DFT results

Compound & Space group & Theory & Weighted electron mobility, the mobility times the density-of-states mass to the power 3/2 [cm²/(V s)] & Electron mobility along c, where the crystal is tetragonal, trigonal or hexagonal [cm²/(V s)] \\
\hline
Cu$_{2}$InGaO$_{4}$ & P$\bar{3}$m1 & PBEsol, with HSE06's band energies & 56 & 200 \\
Cd$_{4}$BeTe$_{5}$ & I$\bar{4}$ & PBEsol, with HSE06's band energies & 42 & 1000 \\
tungsten diselenide & P6$_{3}$/mmc & PBEsol, with HSE06's band energies & 540 & 390 \\